crystal & space group & case & method & remark & result \\
\hline
H-covered Si0.5Ge0.5(001)-2×1, strained to the lattice of Si (−2.0%) & - & reaction PH3(g) + H* → PH2* + H2(g) (exchange with a surface group; the two bonds swap partners) at a surface Si atom, 2.36 nm² cell & transition-state theory on ωB97M-V//r2SCAN+rVV10 & not checked against measurements; one random arrangement of the alloy & log10 of the gas-surface reaction rate in s⁻¹ per free site at a reactant gas pressure of 1 Torr and 400 °C -14.3; log10 of the gas-surface reaction rate in s⁻¹ per free site at a reactant gas pressure of 1 Torr and 600 °C -10.3; log10 of the gas-surface reaction rate in s⁻¹ per free site at a reactant gas pressure of 1 Torr and 800 °C -7.7; log10 of the gas-surface reaction rate in s⁻¹ per free site at a reactant gas pressure of 1 Torr and 1000 °C -5.9; log10 k (s⁻¹) for barrier crossing from the adsorbed state, 400 °C -6.8; log10 k (s⁻¹) for barrier crossing from the adsorbed state, 600 °C -2.6 \\
W & Im-3m & Ge on W's site & RPBE + defect scattering theory & spin-orbit coupling would change it & dilute-limit defect resistivity per at.% 8.73 μΩ cm per at.% \\